DFT results

We ran RPBE//rev-vdW-DF2 on the reaction CH2OH* → CH2* + OH* on Mo(321) and found that its transition-state energy relative to the adsorbed reactant is 0.24 eV.